First-principles data

According to HSE06, a 2D sheet of MnCl$_2$ has a calculated energy band gap of 4.75 eV.